BH_ads → B_ads + H_ads on the (100) surface of rhodium
functional: harmonic transition-state theory on optB88-vdW//rev-vdW-DF2
remark: the same calculation in rev-vdW-DF2 missed its lab check on barriers; the saddle is mainly another motion than the bond's breaking
log10 of the rate constant of the forward reaction in s⁻¹ at 200 °C: 12.7
log10 of the rate constant of the forward reaction in s⁻¹ at 300 °C: 12.7
log10 of the rate constant of the forward reaction in s⁻¹ at 400 °C: 12.7
log10 of the reverse rate coefficient in s⁻¹ per surface site at 300 °C, for unit coverages of the reacting species: 9.7

reaction Ru(EtCp)2* → Ru(EtCp)* + (EtCp)* on Ru(10-15) precovered with 5.9 O per nm², periodic surface cell of 1.69 square nanometres
functional: harmonic transition-state theory on optB88-vdW//rev-vdW-DF2
remark: the same calculation in rev-vdW-DF2 missed its lab check on clean surfaces' barriers; the layer rearranges into a higher form than its reference, and a lower one may exist; an adsorbate's ring lies on the surface, and has nearly left its metal; an adsorbed state may be short-lived; the search may have missed a lower arrangement of the layer; may be too fast, as any rise to the separated fragments isn't counted
log10 of the rate constant of the forward reaction in s⁻¹ at 200 °C: 8.7
log10 of the rate constant of the forward reaction in s⁻¹ at 300 °C: 9.5
log10 of the rate constant of the forward reaction in s⁻¹ at 400 °C: 10.1

dissociation of adsorbed Si(CH3)(CHCH2) into adsorbed SiCHCH2 and CH3 on the (101) surface of θ-CuAl2, Al/Cu-terminated
functional: harmonic transition-state theory on r2SCAN+rVV10//rev-vdW-DF2
remark: the same calculation in rev-vdW-DF2 missed its lab check on barriers; the surface itself rearranges
log10 of the rate constant of the forward reaction in s⁻¹ at 200 °C: -0.9
log10 of the rate constant of the forward reaction in s⁻¹ at 300 °C: 1.5
log10 of the rate constant of the forward reaction in s⁻¹ at 400 °C: 3.2

the reaction Ir(C2H4)2(acac)* → Ir(C2H4)(acac)* + C2H4* on Ir(211) precovered with 2.2 B per nm², 1.82 nm² cell, acac: acetylacetonate
functional: harmonic transition-state theory on r2SCAN+rVV10//rev-vdW-DF2
remark: the same calculation in rev-vdW-DF2 missed its lab check on clean surfaces' barriers; it may split as it lands; DFT didn't follow the whole path; may be too fast, as any rise to the separated fragments isn't counted
log10 of the rate constant of the forward reaction in s⁻¹ at 200 °C: 10.1
log10 of the rate constant of the forward reaction in s⁻¹ at 300 °C: 10.7
log10 of the rate constant of the forward reaction in s⁻¹ at 400 °C: 11.1